Computed values

Zn2SSe (Cm); GGA-PBEsol; electron band mass: 0.13 m_0
Hf2SrBaO6 (P4/mmm); GGA-PBEsol; electron band mass: 0.45 m_0